First-principles data

TaWS$_{4}$ (C2/m, no. 12), 2D form, 2 layers by PBE+D3(BJ) -> mean density of states in a window of roughly ±0.2 eV centred on E$_{F}$ 0.439 states/eV per atom
SiC (P6$_{3}$/mmc, no. 194), (10$\bar{1}$0) surface plane, 7.4 Å film by DFT (LDA) -> mean density of states in a window of roughly ±0.2 eV centred on E$_{F}$ 0.429 states/eV per atom